Task: estimate the DFT-HSE06 result for a (11-20)-oriented surface of zirconium ruthenium aluminum carbide (Zr₄RuAlC₂) (space group P-6m2) (4.9 Å film) (remark: doubtful: it includes the strain energy of another functional's geometry).
Answer: surface energy 2.22 J/m^2

Q: What does DFT-r2SCAN give for the (110) surface of LaY2In3 (space group P4/mmm) (8.0 Å film) (remark: doubtful: the cells may differ in a second way, such as a distortion that only some of them made, so their differences needn't come from the stated change)?
A: The surface energy is 0.94 J/m^2.

Q: What does PET-MAD-S 1.6 (machine-learned potential) give for a (001)-oriented surface of silver selenide (Ag₅Se₄) (space group I4/m) (8.6 Å film)?
A: The surface energy is 0.21 J/m^2.

Q: What does PET-MAD-S 1.6 (machine-learned potential) give for the (101) surface of BaBe2N2 (space group I4/mcm) (7.0 Å film)?
A: The surface energy is 1.12 J/m^2.

Q: What does DFT-r2SCAN give for a (110)-oriented surface of B2 ScPt (11.5 Å film)?
A: The surface energy is 1.24 J/m^2.

Task: estimate the rev-vdW-DF2 result for the (001) surface of CuIn2Sb2 (space group P21/c) (11.2 Å film) (remark: doubtful: it includes the strain energy of another functional's geometry).
Answer: surface energy 0.52 J/m^2

In experiments on Cu0.8Au0.2 (alloy), the mean surface energy is 1.16 J/m² (1123 K).
Q: What does DFT-PBEsol give for a (110)-oriented surface of intermetallic AuCu₄ (space group I4/m) (8.3 Å film)?
A: The surface energy is 1.80 J/m^2.

Task: estimate the DFT-r2SCAN result for a (110)-oriented surface of intermetallic Fe₂CoPt₂Ni (space group P4mm) (7.5 Å film).
Answer: surface energy 2.20 J/m^2